Calculated properties

With DFT-HSE06, we obtain for CuYSe2 (P2_1/c, monoclinic) a lattice parameter along the a axis of 6.655 Å, a b-axis length of 7.294 Å and a cell parameter along the c axis of 7.036 Å.
Calculations on CoScP (Pnma, orthorhombic) with DFT-r2SCAN yield a ΔE_f of -1.15 eV/atom.
With DFT-r2SCAN, we obtain for a neutral K vacancy (V_K) in NiSrK2N6O12 (Fm-3, cubic) (supercell size: 44 atoms) a total spin magnetic moment of the cell of 2.999 μ_B and a maximum site-projected spin moment of 1.189 μ_B.
With DFT-r2SCAN, we obtain for a neutral Rh vacancy (V_Rh) in AgRh2Sc3 (P4/mmm, tetragonal) (24-atom supercell, referenced to the pure elements) (remark: doubtful) a formation energy of 2.66 eV.
Calculations on Ni3TiSi4 (Pmc2_1, orthorhombic) with HISS yield a near-Fermi-level density of states (DOS, window half-width ≈ 0.4 eV) of 0.272 states/eV per atom.
Calculations on rock-salt HgPo with DFT-HSE06 yield a B_0 of 50 GPa.
Calculations on the (010) facet of Au3YCa2 (Cmmm, orthorhombic) (7.6 Å slab) with DFT-r2SCAN yield a mean nearest-neighbour (NN) spacing of 3.015 Å, a geometric slab thickness excluding atomic radii of 5.138 Å and a shortest nearest-neighbor distance of 2.918 Å.
With DFT-r2SCAN, we obtain for the (0001) facet of Ag3Au2 (R-3m, rhombohedral) (11.8 Å slab) a γ_surf of 1.06 J m⁻².
Calculations on Fe substituting for Co in CoPd2Al3 (P4/mmm) (1 in 4) with r2SCAN+rVV10 (remark: doubtful) yield a near-Fermi-level density of states (DOS, window half-width ≈ 0.4 eV) of 0.343 states/eV per atom, a DOS spin polarization near E_F of -1.52 %, a total spin magnetic moment of the cell of 0.983 μ_B and a maximum site-projected spin moment of 1.260 μ_B.
Calculations on Rh2Ca2Sb (C2/c, monoclinic) with HISS yield a computed VBM–CBM gap of 0.00 eV.
Calculations on the (110) surface of CaMgAu2 (P4/mmm) (12.1 Å film) with DFT-r2SCAN yield a mean nearest-neighbour (NN) spacing of 2.865 Å, a geometric slab thickness excluding atomic radii of 10.18 Å and a shortest nearest-neighbor distance of 2.780 Å.
Calculations on Au6Pd2SrBa7 (Fmm2, orthorhombic) with DFT-r2SCAN yield an average distance between Ba and its 7 nearest neighbours of 3.397 Å.